GGA-PBEsol gives a two-dimensional structure of PdTa2S3Se3 (uniaxially strained in-plane by +2.4%, normal to a shortest lattice vector) an electronic DOS in a window of about ±0.2 eV centered on the Fermi energy of 0.132 states/eV per atom.